Relaxed structures from a DFT study of these cases:
- MoCl5 adsorbed on a full inhibitor layer of 3-hexyne (bound by hexyne + H* → C6H11*; 2.8 per nm²) on wurtzite CoO(0001) with 5.7 bridging OH per nm² (a model of cobalt's native oxide)
- the reaction MoCl5 → MoCl4* + Cl* at a full inhibitor layer of 3-hexyne (bound by hexyne + H* → C6H11*; 2.8 per nm²) on wurtzite CoO(0001) with 5.7 bridging OH per nm² (a model of cobalt's native oxide)
- the reaction O-[C6H11]* + MoCl5 → O-MoCl4* + [C6H11]Cl* at a full inhibitor layer of 3-hexyne (bound by hexyne + H* → C6H11*; 2.8 per nm²) on wurtzite CoO(0001) with 5.7 bridging OH per nm² (a model of cobalt's native oxide)
- MoCl5 adsorbed on a full inhibitor layer of 3-hexyne (bound by hexyne + H* → C6H11*; 2.8 per nm²), less one molecule per cell, on wurtzite CoO(0001) with 5.7 bridging OH per nm² (a model of cobalt's native oxide)
- the reaction MoCl5 → MoCl4* + Cl* at a full inhibitor layer of 3-hexyne (bound by hexyne + H* → C6H11*; 2.8 per nm²), less one molecule per cell, on wurtzite CoO(0001) with 5.7 bridging OH per nm² (a model of cobalt's native oxide)
- the reaction O-[C6H11]* + MoCl5 → O-MoCl4* + [C6H11]Cl* at a full inhibitor layer of 3-hexyne (bound by hexyne + H* → C6H11*; 2.8 per nm²), less one molecule per cell, on wurtzite CoO(0001) with 5.7 bridging OH per nm² (a model of cobalt's native oxide)

They can include metastable forms and reference structures, such as a clean host or a free molecule. Learned potentials proposed many of the starting structures, and made any amorphous part.

A slab (C18Cl5Co48H46MoO56, net moment 1 μB), relaxed in r2SCAN+rVV10 with the first 40 atoms held:
174
Lattice="12.7368 0 0 -6.3684 11.0304 0 0 0 27.5" pbc="T T F"
H 1.754 0.906 6
H 8.122 0.905 6.001
H 0.161 3.662 6
H 6.529 3.664 6.001
H -1.429 6.42 6.001
H 4.937 6.42 6
H -3.023 9.176 6.001
H 3.343 9.177 6.001
O 1.616 0.841 6.953
O 7.983 0.842 6.953
O 4.662 0.851 7.036
O 11.029 0.853 7.035
O 0.023 3.599 6.952
O 3.07 3.609 7.035
O 6.391 3.6 6.953
O 9.437 3.61 7.036
O -1.568 6.356 6.953
O 1.477 6.366 7.035
O 4.799 6.357 6.953
O 7.845 6.368 7.035
O -3.161 9.113 6.953
O -0.115 9.124 7.035
O 3.206 9.114 6.953
O 6.253 9.125 7.036
Co -0.131 1.685 7.573
Co 6.237 1.686 7.574
Co -1.722 4.443 7.574
Co 4.645 4.444 7.574
Co -3.314 7.199 7.574
Co 3.053 7.201 7.574
Co -4.906 9.958 7.574
Co 1.461 9.959 7.574
Co 3.227 1.888 7.74
Co 9.595 1.89 7.74
Co 1.635 4.645 7.739
Co 8.002 4.647 7.74
Co 0.044 7.403 7.741
Co 6.411 7.405 7.739
Co -1.549 10.16 7.74
Co 4.818 10.162 7.739
O 6.326 1.827 9.548
O -0.073 1.865 9.528
O 4.712 4.538 9.523
O -1.625 4.593 9.514
O -3.221 7.317 9.526
O 3.19 7.375 9.503
O -4.818 10.101 9.504
O 1.551 10.061 9.527
O 3.21 1.826 9.696
O 9.516 1.83 9.687
O 1.583 4.599 9.683
O 7.896 4.635 9.68
O -0.009 7.35 9.691
O 6.359 7.389 9.689
O -1.563 10.131 9.696
O 4.789 10.16 9.71
Co 1.535 0.927 10.107
Co 4.742 6.391 10.116
Co -3.21 9.183 10.107
Co 7.896 0.858 10.188
Co -0.049 3.694 10.22
Co 6.303 3.656 10.225
Co 9.515 3.712 10.244
Co -1.628 6.415 10.22
Co 3.158 9.194 10.201
Co 1.623 6.465 10.317
Co 4.785 0.923 10.434
Co 11.125 0.973 10.387
Co 3.149 3.666 10.38
Co 7.944 6.468 10.375
Co 0.003 9.182 10.406
Co 6.377 9.228 10.369
O 1.483 0.824 12.013
O 4.832 6.186 12.009
O -3.236 9.115 12.009
O 7.962 0.72 12.125
O 3.231 9.131 12.136
O -0.037 3.679 12.153
O 6.372 3.652 12.182
O 9.481 3.728 12.176
O -1.623 6.31 12.154
O 1.739 6.515 12.226
O 3.055 3.625 12.343
O 7.887 6.476 12.342
O 4.798 0.921 12.414
O 11.081 1.026 12.395
O -0.015 9.158 12.359
O 6.361 9.203 12.354
Co 6.466 1.798 12.798
Co 0.062 1.866 12.825
Co 9.384 1.888 12.839
Co -1.623 4.533 12.846
Co 4.729 4.451 12.767
Co 3.39 7.289 12.8
Co -3.146 7.354 12.775
Co -4.721 10.094 12.753
Co 6.222 7.313 12.894
Co 1.652 9.977 12.917
Co 4.717 10.159 12.869
Co 2.995 1.738 13.013
Co 7.916 4.588 13.025
Co 1.467 4.661 13.024
Co -0.053 7.258 13.02
Co -1.717 10.018 13.036
O 7.88 2.573 14.049
O -1.85 8.193 14.045
O -3.413 10.906 14.071
O 1.413 2.46 14.173
O 4.781 7.474 14.197
O 0.457 5.814 14.261
H 4.73 8.294 14.716
H 2.331 8.452 14.716
O 8.426 5.414 14.754
O 4.3 10.146 14.785
H -0.145 5.482 14.937
H 7.907 2.53 15.011
H -1.891 8.069 15
C 2.021 9.473 14.977
H 1.374 2.082 15.059
Cl -1.856 3.709 15.061
Cl 5.194 4.305 15.11
H -0.005 8.908 15.239
C 3.099 10.33 15.248
H 4.26 1.582 15.419
H -4.015 8.905 15.448
C -3.272 10.886 15.433
H 2.493 3.824 15.511
H -5.976 10.519 15.469
H 9.69 1.373 15.617
H 0.301 10.552 15.716
C 0.722 9.54 15.753
C 3.806 0.815 16.05
C -4.025 9.782 16.105
C 9.341 0.487 16.156
C 2.78 4.57 16.246
C 4.019 5.037 16.264
Mo 9.256 5.241 16.264
C -5.471 10.191 16.383
H 8.306 0.656 16.455
H 1.067 5.726 16.684
H 5.47 6.524 16.695
Cl -1.606 6.522 16.769
H 6.692 9.358 16.792
H 0.409 3.315 16.872
H -3.537 9.483 17.035
H 11.279 0.223 17.072
H -5.502 11.016 17.099
C 1.718 5.016 17.202
C 4.635 6.028 17.189
H 1.237 8.057 17.244
C 0.832 9.071 17.203
H 5.703 2.319 17.307
C 10.24 0.304 17.383
H 3.885 6.8 17.388
C 4.012 0.982 17.522
Cl 8.522 3.45 17.487
H 6.158 0.642 17.618
Cl 8.015 6.712 17.559
C 0.877 3.844 17.706
H -0.147 9.059 17.688
H 1.49 9.718 17.786
C 5.434 1.42 17.866
H 3.321 1.748 17.9
H 3.613 10.43 17.939
H 2.156 5.552 18.046
H 3.76 0.061 18.056
H 10.14 1.16 18.05
H 1.485 3.132 18.267
H 5.883 4.647 18.309
H 0.077 4.198 18.358
C 5.096 5.38 18.496
H 5.538 1.648 18.929
H 4.265 4.872 18.991
H 5.502 6.132 19.172
